Simulation summary

| Crystal | Space group | Theory | Density of states within about 0.2 eV of the Fermi level [states/eV per atom] | Mean Fermi velocity [10⁵ m/s] |
|---|---|---|---|---|
| Ta | Im-3m | SCAN | 1.292 | 6.287 |